NaTiS₂ [No. 166] by r2SCAN -> density 3.11 g/cm³, energy above competing phases 40 meV/atom, cohesive energy 4.47 eV/atom
cubic Hf₃N₄ by PBE -> shear modulus 116 GPa, Young's modulus 292 GPa
Li₇V₂O₂Br₉ [No. 71] by r2SCAN+U+rVV10 -> net moment 0.0 μB/atom
TlSbTeSe [No. 8] by r2SCAN+rVV10 -> calculated band gap 0.4 eV